DFT (r2SCAN) gives oxygen vacancy (V_O) in amorphous indium gallium zinc oxide with In:Ga:Zn = 2:1:2 (161-atom supercell, sample 5) (remark: a learned potential made the glass; not checked against measurements; corrected for the glass's own relaxation) an E$_m$ (long-range, from the deepest site), q = +2 of 1.52 eV.
HSE06 (relaxed in HSE06) gives oxygen vacancy in amorphous gallium–zinc oxide (Ga:Zn atomic ratio 1:5) (150-atom supercell, sample 1) (remark: a learned potential made the glass; not checked against measurements; the highest saddle's energy is only estimated) an E$_m$ (long-range, from the deepest site), q = +2 of 1.42 eV.
HISS gives an O vacancy in amorphous In-Zn oxide (In:Zn = 5:1) (174-atom sample no. 4) (remark: a learned potential made the glass; not checked against measurements; corrected for the glass's own relaxation) an E$_m$ (long-range, from the deepest site), q = +2 of 1.78 eV.
HSE06 (relaxed in HSE06) predicts that interstitial H in amorphous InGaZnO4 (cooled at 3 K/ps) (168-atom sample no. 6) (remark: a learned potential made the glass; the activation energy is too high, to judge by measurements) has an E$_m$ (long-range, from the deepest site), q = +1 of 1.62 eV.
DFT (r2SCAN) gives oxygen vacancy (V_O) in amorphous indium gallium zinc oxide with In:Ga:Zn = 3:1:2 (168-atom supercell, sample 1) (remark: a learned potential made the glass; not checked against measurements; corrected for the glass's own relaxation) an E$_m$ (long-range, from the deepest site), q = +2 of 1.42 eV.
hybrid DFT (HSE06) gives oxygen vacancy (V_O) in amorphous indium gallium zinc oxide with In:Ga:Zn = 3:1:1 (168-atom supercell, sample 5) (remark: a learned potential made the glass; not checked against measurements; corrected for the glass's own relaxation) an E$_m$ (long-range, from the deepest site), q = +2 of 0.91 eV.
DD-PBE0 predicts that hydrogen interstitial (H_i) in a-In-Ga-Zn-O with In:Ga:Zn = 10:1:1 (177-atom supercell, sample 5) (remark: a learned potential made the glass; the activation energy is too high, to judge by measurements) has an E$_m$ (long-range, from the deepest site), q = +1 of 1.51 eV.
DFT (r2SCAN) gives vacant O site in amorphous In$_2$O$_3$ (mean over samples) (remark: a learned potential made the glass; not checked against measurements) an E$_m$ (long-range, from the deepest site), q = +2 of 1.10 eV.
DFT (r2SCAN) predicts that hydrogen interstitial (H_i) in a-In-Ga-Zn-O with In:Ga:Zn = 1:2:1 (171-atom supercell, sample 4) (remark: a learned potential made the glass; the activation energy is too high, to judge by measurements) has an E$_m$ (long-range, from the deepest site), q = +1 of 1.56 eV.
HISS gives a-In-Zn-O (In:Zn = 1:5) containing an H_i defect (150-atom supercell, sample 3) (remark: a learned potential made the glass; the activation energy is too high, to judge by measurements) an E$_m$ (long-range, from the deepest site), q = +1 of 1.32 eV.
HISS predicts that a-Ga-Zn-O (Ga:Zn = 2:1) containing an H_i defect (168-atom supercell, sample 1) (remark: a learned potential made the glass; the activation energy is too high, to judge by measurements; the highest saddle's energy is only estimated) has an E$_m$ (long-range, from the deepest site), q = +1 of 1.73 eV.
DFT (r2SCAN) predicts that a-In-Zn-O (In:Zn = 1:3) containing an H_i defect (153-atom supercell, sample 1) (remark: a learned potential made the glass; the activation energy is too high, to judge by measurements) has an E$_m$ (long-range, from the deepest site), q = +1 of 1.17 eV.
DD-PBE0 gives an O vacancy in amorphous In-Ga-Zn oxide (In:Ga:Zn = 1:3:6) (154-atom sample no. 8) (remark: a learned potential made the glass; not checked against measurements) an E$_m$ (long-range, from the deepest site), q = +2 of 1.11 eV.
HISS gives oxygen vacancy (V_O) in amorphous indium gallium zinc oxide with In:Ga:Zn = 5:1:3 (mean over samples) (remark: a learned potential made the glass; not checked against measurements) an E$_m$ (long-range, from the deepest site), q = +2 of 1.54 eV.
HSE06 (relaxed in HSE06) predicts that oxygen vacancy (V_O) in amorphous indium gallium zinc oxide with In:Ga:Zn = 3:2:1 (174-atom supercell, sample 8) (remark: a learned potential made the glass; not checked against measurements) has an E$_m$ (long-range, from the deepest site), q = +2 of 1.34 eV.
HISS predicts that a-In-Ga-O (In:Ga = 3:1) containing an H_i defect (180-atom supercell, sample 3) (remark: a learned potential made the glass; the activation energy is too high, to judge by measurements) has an E$_m$ (long-range, from the deepest site), q = +1 of 1.43 eV.